{"formula": "trigonal MoW3S7Se", "sg": "P3m1", "case": "neutral vacancy on the selenium sublattice (V(Se)), 48-atom host supercell, chemical potentials taken from the elemental phases", "xc": "PET-OMat-S+D3(BJ) (machine-learned potential)", "formation energy [eV]": 2.9}
{"formula": "monoclinic Ti5CN4", "sg": "C2/m", "case": "neutral vacancy on the titanium sublattice (V(Ti)) (next to 2 C and 4 N), 30-atom host supercell, chemical potentials taken from the elemental phases", "xc": "DFT (LDA)", "remark": "doubtful: it includes the strain energy of another functional's geometry", "formation energy [eV]": 5.4}
{"formula": "Hf3TaSi8", "sg": "C222", "case": "neutral Ta-on-Hf antisite (next to 4 Hf and 10 Si), 24-atom cell, from the pure elements", "xc": "DFT (PBE)", "formation energy [eV]": 0.3}
{"formula": "orthorhombic SnGeSi4", "sg": "Imm2", "case": "neutral vacancy on the silicon sublattice (V(Si)) (next to 2 Ge and 2 Si), 30-atom host supercell, chemical potentials taken from the elemental phases", "xc": "DFT (PBE)", "formation energy [eV]": 2.9}
{"formula": "SrSn2As2", "sg": "R-3m", "case": "neutral Sn interstitial, under +1.6% of biaxial strain in the (0001) plane, 35-atom cell, from the pure elements", "xc": "DFT (PBEsol)", "formation energy [eV]": 2.7}
{"formula": "InGa2AlSb4", "sg": "Pmm2", "case": "neutral Ga-on-Sb antisite (next to 2 Al and 2 Ga), under -1.6% of biaxial strain in the (001) plane ({001} on the underlying tetragonal axes), 32-atom cell, from the pure elements", "xc": "PET-OMAD-S (machine-learned potential)", "formation energy [eV]": 1.5}
{"formula": "trigonal AlGaSb2", "sg": "P3m1", "case": "neutral vacancy on the gallium sublattice (V(Ga)) (site 2 of 3), 36-atom host supercell, chemical potentials taken from the elemental phases", "xc": "DFT (PBEsol)", "remark": "doubtful", "formation energy [eV]": 2.0}
{"formula": "hexagonal Sc2Sr2CAs2", "sg": "P-6m2", "case": "neutral vacancy on the scandium sublattice (V(Sc)) (6-fold site), 28-atom host supercell, chemical potentials taken from the elemental phases", "xc": "DFT (r2SCAN)", "remark": "doubtful: it includes the strain energy of another functional's geometry", "formation energy [eV]": 4.9}
{"formula": "C14 Ni3W2Si", "case": "neutral vacancy on the tungsten sublattice (V(W)), 36-atom host supercell, chemical potentials taken from the elemental phases", "xc": "DFT (PBEsol)", "remark": "doubtful: it includes the strain energy of another functional's geometry", "formation energy [eV]": 3.3}
{"formula": "FeB-type HfSi", "sg": "Pnma", "case": "neutral interstitial boron atom (B(i)), 32-atom cell, Hf-rich growth conditions", "xc": "DFT (PBEsol)", "formation energy [eV]": 1.8}
{"formula": "Mo2WS6", "case": "neutral tungsten on the molybdenum site (W(Mo)) in a sheet, 36-atom host supercell, chemical potentials taken from the elemental phases", "xc": "DFT (LDA)", "remark": "doubtful: it includes the strain energy of another functional's geometry", "formation energy [eV]": 0.3}
{"formula": "GeSb2SeTe3", "case": "neutral tellurium on the selenium site (Te(Se)) in a sheet, 28-atom host supercell, chemical potentials taken from the elemental phases", "xc": "DFT (PBEsol)", "remark": "doubtful: it includes the strain energy of another functional's geometry", "formation energy [eV]": 0.3}
{"formula": "orthorhombic TaAsO5", "sg": "Pnma", "case": "neutral arsenic on the tantalum site (As(Ta)), 28-atom host supercell, chemical potentials taken from the elemental phases", "xc": "DFT (PBE)", "remark": "doubtful", "formation energy [eV]": 8.1}
{"formula": "Co2NiSi6", "sg": "P-3m1", "case": "neutral Si-on-Ni antisite, 36-atom cell, from the pure elements", "xc": "MACE-MPA-0 (machine-learned potential)", "formation energy [eV]": 2.9}
{"formula": "Ge3Si5", "sg": "Amm2", "case": "neutral Si vacancy (next to 4 Ge), 32-atom cell, Ge-rich", "xc": "optB88-vdW", "remark": "doubtful: it includes the strain energy of another functional's geometry", "formation energy [eV]": 2.1}
{"formula": "W2SSe3", "sg": "P-6m2", "case": "neutral Se-on-S antisite, 36-atom cell, from the pure elements", "xc": "PBE+D3(BJ)", "formation energy [eV]": 0.5}
{"formula": "zinc-blende SnGe", "case": "neutral vacancy on the germanium sublattice (V(Ge)), 32-atom cell, Sn-rich growth conditions", "xc": "DFT (r2SCAN)", "formation energy [eV]": 2.2}
{"formula": "trigonal Pt2S2SeTe", "sg": "P3m1", "case": "neutral vacancy on the sulfur sublattice (V(S)) (site 2 of 2), 24-atom host supercell, chemical potentials taken from the elemental phases", "xc": "rev-vdW-DF2", "formation energy [eV]": 1.9}
{"formula": "trigonal BaSi2", "sg": "P-3m1", "case": "neutral Ba interstitial, 54-atom cell, Si-rich", "xc": "r²SCAN+D4", "remark": "doubtful: it includes the strain energy of another functional's geometry", "formation energy [eV]": 5.3}
{"formula": "NbSi3C4", "sg": "P3m1", "case": "neutral Li interstitial, 32-atom cell, from the pure elements", "xc": "DFT (LDA)", "remark": "doubtful: it includes the strain energy of another functional's geometry", "formation energy [eV]": 0.5}
{"formula": "MgAl3B8", "sg": "Pmmm", "case": "neutral Al vacancy (site 1 of 2), 48-atom cell, from the pure elements", "xc": "DFT (PBE)", "remark": "doubtful: it includes the strain energy of another functional's geometry", "formation energy [eV]": 0.6}
{"formula": "Cd3Zn3S4Se2", "sg": "P3m1", "case": "neutral Se vacancy (next to 3 Cd and 1 Zn), 36-atom cell, from the pure elements", "xc": "DFT (LDA)", "remark": "doubtful: it includes the strain energy of another functional's geometry", "formation energy [eV]": 2.8}
{"formula": "trigonal MoWS2Se2", "sg": "P3m1", "case": "neutral vacancy on the molybdenum sublattice (V(Mo)) (next to 3 S and 3 Se), 36-atom host supercell, chemical potentials taken from the elemental phases", "xc": "DFT (PBE)", "remark": "doubtful: it includes the strain energy of another functional's geometry", "formation energy [eV]": 5.3}
{"formula": "orthorhombic NiCo2FeB4", "sg": "Amm2", "case": "neutral vacancy on the boron sublattice (V(B)) (next to 2 B, 3 Co, 2 Fe and 2 Ni), 24-atom host supercell, chemical potentials taken from the elemental phases", "xc": "DFT (r2SCAN)", "remark": "doubtful", "formation energy [eV]": 1.2}